According to DFT (r2SCAN), a neutral vacant magnesium site in ZnIr5Mg2B2 [P4/mbm, #127] has a ΔM_tot per vacancy of 0.00 μ_B.